DFT-r2SCAN run on YbZrO3 in R3c finished: magnetic moment = 0.00 μB/atom